Computed values

Calculations on HfSn₃O₈ in Pmmm with r2SCAN meta-GGA yield an electron effective mass of 0.28 electron masses.
Calculations on Bi2TaSbO8 in Cm with DFT (PBEsol) yield a formation energy of -1.83 eV per atom.